{"formula": "SrPbSn2O6", "sg": "P4/nbm", "xc": "HSE06", "formation enthalpy [eV/atom]": -1.86}
{"formula": "wurtzite-kesterite Ag2ZnSiS4", "case": "at a pressure of 3 GPa", "xc": "PBEsol", "direction-averaged hole mass m_h (harmonic mean) [m_e]": 0.738}